DFT results

Q: What does r2SCAN+rVV10 give for a Ta2Ni(211) [I4/mcm]/GaSe(0001) [P-6m2] junction?
A: The shortest nearest-neighbor distance across the interface is 2.38 Å and the interface dipole is -0.51 eV.

Q: What does r2SCAN+rVV10 give for Cmc21 MoP2(111) on Pmc21 ScAlN2(010) [wurtzite (10-10)]?
A: The shortest nearest-neighbor distance across the interface is 1.80 Å and the interface dipole is 3.24 eV.